Calculated properties

formula; space group; system; functional; remark; result
peracetic acid oxidation of the Ge–Ge bond of the Ge model cluster Ge(OH)2F–GeH3 in water; -; with 3 extra water molecules treated explicitly, 1 mol L⁻¹ etchant, oxidation via a multistep mechanism; r2SCAN-D4/SMD//B3LYP-D4; this method missed its lab check; "ΔGRC relative to isolated reactants (T = 25 °C) 14.5 kJ/mol; ΔG_TS1 vs. isolated reactants (Ge–O bond making plus 2 H transfers, T = 25 °C) 47.5 kJ/mol; Gibbs free energy of the first intermediate (adduct) relative to the separated reactants at 25 °C 25.1 kJ/mol; ΔG‡(TS2) with respect to the separated reactants for Ge–O bond formation at 25 °C 46.9 kJ/mol; Gibbs free energy change from the separated reactants to the second intermediate, an adduct, at 25 °C 33.6 kJ/mol; Gibbs energy of the third transition state relative to the separated reactants (Ge-O forms, Ge-Ge breaks and O-O breaks, 25 °C) 50.8 kJ/mol"
hafnium zirconate (HfZrO4); Pc, monoclinic; oxygen-site vacancy complexed with hafnium-site magnesium, polar orthorhombic phase, Hf and Zr in alternate (001) planes, charge -1, spin 1/2, on the O site with 2 Hf and 1 Zr at a mean 2.11 Å, about C1 symmetry, nucleus: Zr with 6 O at 2.02 to 2.23 Å, with the most spin; r2SCAN on HSE06 geometries; -; "e²qQ/h (⁹¹Zr) -59.5 MHz; net unpaired spin inside the atomic Voronoi polyhedron 0.292 electrons"
amorphous In-Ga-Zn oxide (In:Ga:Zn = 1:2:1); -; "Ga atom (bonded to 4 O; 3.75 Å from the defect) at interstitial H (charge -1; as a hydroxyl; nearest metals Zn at 2.3 Å, Zn at 2.4 Å, Zn at 2.6 Å, Ga at 2.8 Å and Ga at 3.5 Å)"; HSE06 on r2SCAN geometries; "such values missed their lab check; a learned potential made the glass; metals trap two of the electrons, and in HSE06 such forms are almost never as stable as charge +1; includes a lasting rearrangement of the glass"; ⁷¹Ga NMR quadrupolar coupling parameter C_Q 16.0 MHz
gaseous MoCl2Br3; -; name: tribromodichloromolybdenum; G0W0@ωB97X-D3(BJ)//ωB97X-D3(BJ); not checked against measurements; "binding energy of occupied level 13 counted down from the HOMO, degenerate levels counted once 13.3 eV; binding energy of occupied level 14 counted down from the HOMO, degenerate levels counted once 13.8 eV; binding energy of occupied level 15 counted down from the HOMO, degenerate levels counted once 14.0 eV; binding energy of occupied level 16 counted down from the HOMO, degenerate levels counted once 14.9 eV; binding energy of occupied level 17 counted down from the HOMO, degenerate levels counted once 24.0 eV; binding energy of occupied level 18 counted down from the HOMO, degenerate levels counted once 24.3 eV"
monoclinic hafnium(IV) oxide; P21/c, monoclinic; hafnium-site scandium complexed with oxygen-site carbon, charge +1, spin 1, on the O site with 3 Hf at a mean 2.08 Å, about C1 symmetry, nucleus: O with 4 Hf at 2.16 to 2.29 Å, 2.65 Å from the atom with the most spin; HSE06 hybrid DFT; the ground state is unsure; "¹⁷O principal hyperfine coupling constant (smallest in magnitude) -2.77 MHz; intermediate-magnitude principal value of the ¹⁷O hyperfine tensor -3.42 MHz; ¹⁷O A-tensor eigenvalue of largest magnitude -9.10 MHz; core contribution to the ¹⁷O Fermi contact term 1.46 MHz"
dissociation of adsorbed N2H4 into adsorbed NH2NH and H on NH-precovered Ir(211) (9.1 NH per nm²); -; 1.09 nm² of surface per periodic cell; optB88-vdW//rev-vdW-DF2; "the same calculation in rev-vdW-DF2 missed its lab check on clean surfaces' barriers; the layer rearranges into a higher form than its reference, and a lower one may exist; any barrier to entering the layer is left out"; transition-state energy referenced to the vapor-phase reactant 0.08 eV
Al-terminated γ-TiAl(110) with subsurface interstitial N; -; indices of the four-atom cell, 1.5 N atoms/nm², most stable site 2.15 to 5 Å deep; rev-vdW-DF2; -; "greatest distance moved by a host atom 0.10 Å; host-lattice distortion energy E_dist 0.14 eV"
aqueous-phase, H3PO4-facilitated hydrolysis of the B-N linkage in the B(NH2)2-NHB(NH2)2 cluster model of boron nitride; -; explicit solvation by 3 further H2O, 1 mol dm⁻³ etchant, by an associative mechanism; PBE0-D3(BJ)/SMD//B3LYP-D4; "this method missed its lab check; probably overstates the barrier, as another protonated group would leave first"; "Gibbs free energy barrier at 25 °C (largest rise from the reactants or any preceding minimum) 64.2 kJ/mol; lg(k/s⁻¹) per bond from Eyring theory at 25 °C and c(etchant) = 1 mol/L 1.6"